Computed values

AuSbSn (R-3m) was studied in AM05, where its theoretical band gap E_g equals 0.00 eV.
Within PBEsol+DMFT, BaPbCoGe2 (I4mm) is found to have a theoretical band gap E_g of 0.00 eV.